Crystal & Case & Functional & Remark & C_Q(¹⁷O) [MHz] \\
\hline
amorphous InGaZnO4 of low density (4.75 g/cm³) & O atom (bonded to 2 In and 2 Zn; 2.97 Å from the defect) at an O vacancy (charge +2; the missing O was bonded to 1 In and 3 Zn; nearest metals In at 2.0 Å, Zn at 2.0 Å, Zn at 2.3 Å, Zn at 3.1 Å and Zn at 3.2 Å) & HSE06 on r2SCAN geometries & such values missed their lab check; a learned potential made the glass; the sign means little, as η is near 1 & 2.66 \\